YRhGe2 (Immm) / r2SCAN meta-GGA / Y 4d PDOS per atom integrated over occupied states: 2.1 / occupied Y 4d band centre relative to EF: -2.68 eV / Rh 4d PDOS per atom integrated over occupied states: 8.4 / occupied Rh 4d band centre relative to EF: -2.93 eV / Ge 4s PDOS per atom integrated over occupied states: 1.4 / occupied Ge 4s band centre relative to EF: -8.89 eV
AgInTeSe (Cc) / HSE06 hybrid DFT / calculated lowest direct bandgap: 0.92 eV / calculated electronic band gap Eg with SOC included: 0.78 eV / calculated direct gap Eg,dir with spin-orbit coupling included: 0.78 eV
K₄Na₂BiSb (P-6m2, hexagonal) / r2SCAN+rVV10 / energy above the convex hull: 1 meV/atom / crystal binding energy relative to isolated atoms: 1.97 eV/atom / density: 2.93 g/cc / energy of formation including the spin-orbit interaction: -0.549 eV/atom
FrLiMnS₂ (I-4m2, tetragonal) / r2SCAN+rVV10 / effective mass of holes in the a–b plane: 1.5 m0 / c-axis hole mass mh,c: 1.4 m0
La₂Ni₃IrSb₄ (P-4m2, tetragonal) / r2SCAN meta-GGA / calculated electronic band gap Eg with SOC included: 0.00 eV
Cu2InS3 (Cc) / r2SCAN meta-GGA / volume per atom: 19.8 Å³ per atom
CmZnSbO (P4/nmm, tetragonal) / HSE06 hybrid DFT / calculated band gap: 0.89 eV
Sc₄FeAl₃ (P4/mmm, tetragonal) / r2SCAN meta-GGA / calculated band gap: 0.00 eV